compound; symmetry; theory; remark; result
tetragonal Co2RuIr; I-4m2; DFT-r2SCAN; -; formation energy 0.12 eV per atom
cubic La8InAl7O24; Pm-3m; DFT-r2SCAN; -; volume 11.2 Å³ per atom
tetragonal Ta5GaB2; I4/mcm; DFT-r2SCAN; -; "field gradient Vzz (Ga) 1.81 ×10²¹ V/m²; field gradient's asymmetry (Ga) 0.00; quadrupole coupling size (Ga) 7.49 MHz; highest NQR line (Ga) 3.75 MHz; field gradient Vzz (B) 0.72 ×10²¹ V/m²; field gradient's asymmetry (B) 0.13"
orthorhombic Ti2As; Pnma; DFT-r2SCAN; -; nearest neighbours (Ti–As) 2.53 Å
HfFe4Ir; F-43m; DFT-r2SCAN; -; formation energy -0.26 eV per atom
tetragonal Al2CrS4; I-4; DFT-r2SCAN; -; calculated least direct gap 0.96 eV
rhombohedral Sr3Pd7Au2; R-3m; DFT-r2SCAN; -; calculated band gap with spin-orbit coupling 0.00 eV
hexagonal ScAu5; P-62m; DFT-r2SCAN; -; "states at the Fermi level per eV per atom of its element (Sc 3d) 1.45; states at the Fermi level per eV per atom of its element (Au 5d) 0.080"
RbBO2; R-3c; GW (G0W0@r2SCAN); -; calculated band gap 7.31 eV
monoclinic CaPd3Bi3; C2/m; DFT-r2SCAN; -; formation energy -0.44 eV per atom
orthorhombic Ni3C; Pnma; DFT-r2SCAN; -; resistivity times mean free path along worst axis 18.3 ×10⁻¹⁶ Ω m²
monoclinic K2LaAcTe4; P2/m; r2SCAN+rVV10 shifted to the HSE06 gap; -; "refractive index at 589 nm (perpendicular to the ab plane) 2.50; refractive index at 589 nm (along b) 2.73; refractive index at 589 nm (along a) 2.73"
orthorhombic Ca3RhGe3; Cmcm; DFT-r2SCAN; -; "electrons per atom (filled shells, Rh 4d) 8.5; band centre from the Fermi level (filled shells, Rh 4d) -2.20 eV; electrons per atom (filled shells, Ge 4s) 1.5; band centre from the Fermi level (filled shells, Ge 4s) -8.42 eV; electrons per atom (filled shells, Ge 4p) 3.5; band centre from the Fermi level (filled shells, Ge 4p) -2.33 eV"
SrNb2S4; Pbcm; DFT-HSE06; -; calculated band gap 1.15 eV
trigonal CsCaUBr6; P-31c; r2SCAN+U; -; electron mass (in the ab plane) 6.8 m_e
tetragonal Mg4FeRh5; P4/mmm; DFT-r2SCAN; -; "absorption of a small sphere in water (400 to 700 nm) 18 μm²/μm³; absorption of a small sphere in water (700 to 1350 nm) 6.1 μm²/μm³"
Y6Au5; Immm; DFT-r2SCAN; -; volume 24.7 Å³ per atom
tetragonal VWSb; I4/mmm; r2SCAN+rVV10; -; largest spin moment within a sphere 0.60 μB
tetragonal CoRhNbO6; P42nm; r2SCAN+U; -; "electrons per atom (filled shells, Co 3d) 7.1; band centre from the Fermi level (filled shells, Co 3d) -2.97 eV; electrons per atom (filled shells, Rh 4d) 7.0; band centre from the Fermi level (filled shells, Rh 4d) -3.50 eV; electrons per atom (filled shells, Nb 4d) 2.5; band centre from the Fermi level (filled shells, Nb 4d) -4.88 eV"
cubic Li2CdSn; Fm-3m; DFT-r2SCAN; -; "elastic constant (C11) 44.0 GPa; elastic constant (C12) 38.0 GPa; elastic constant (C44) 43.5 GPa"
rhombohedral SrCo2Si; R-3m; DFT-r2SCAN; -; "quadrupole coupling size (Co) 44.7 MHz; highest NQR line (Co) 9.58 MHz; field gradient Vzz (Si) 5.27 ×10²¹ V/m²; field gradient's asymmetry (Si) 0.00"
tetragonal Ra3Nb2S7; I4/mmm; r2SCAN+rVV10; -; "mean Bader basin volume (Ra) 29.7 Å³; mean Bader basin volume (Nb) 12.3 Å³; mean Bader basin volume (S) 27.4 Å³"
Ni2RuCu; P4/mmm; DFT-r2SCAN; -; "states at the Fermi level per eV per atom of its element (Ni 3d) 0.81; states at the Fermi level per eV per atom of its element (Ru 4d) 1.22; states at the Fermi level per eV per atom of its element (Cu 3d) 0.15"
tetragonal NdMnAsO; P4/nmm; DFT-HSE06; 4f levels left out; calculated least direct gap 1.75 eV
monoclinic HfZr; C2/m; DFT-r2SCAN; -; "permittivity at 633 nm (ε1) -0.79; permittivity at 633 nm (ε2) 31"
triclinic C15H9BrCrO3; P-1; r2SCAN+rVV10 shifted to the HSE06 gap; -; "refractive index at long wavelengths 1.91; electronic permittivity 3.65; refractive index at 589 nm 1.98; birefringence at long wavelengths 0.208; birefringence at 589 nm 0.251; Abbe number 17"
orthorhombic Sc5ZrAl6; Immm; DFT-r2SCAN; -; bulk modulus 86 GPa
tetragonal La2CoCu3Ge4; P-4m2; DFT-r2SCAN; -; "mean Bader basin volume (La) 21.3 Å³; mean Bader basin volume (Co) 14.8 Å³; mean Bader basin volume (Cu) 14.8 Å³; mean Bader basin volume (Ge) 19.5 Å³"
Y2GeO4(CO3); P-1; DFT-r2SCAN; -; "field gradient Vzz (Ge) 5.83 ×10²¹ V/m²; field gradient's asymmetry (Ge) 0.39; quadrupole coupling size (Ge) 27.6 MHz; highest NQR line (Ge) 4.55 MHz; field gradient Vzz (C) 3.08 ×10²¹ V/m²; field gradient's asymmetry (C) 0.12"
hexagonal Nd(ClO4)3; P63/m; DFT-r2SCAN; 4f levels left out; calculated band gap 5.76 eV
orthorhombic MgPd2P; Pnma; DFT-r2SCAN; -; "plasma frequency 2.44 eV; rms Fermi velocity 3.75 ×10⁵ m/s; resistivity times mean free path 34.0 ×10⁻¹⁶ Ω m²; lowest plasma frequency 1.93 eV; highest plasma frequency 2.81 eV; resistivity times mean free path along best axis 26.6 ×10⁻¹⁶ Ω m²"
monoclinic Cs2NaLi2I5; C2/m; r2SCAN+rVV10; -; volume 39.0 Å³ per atom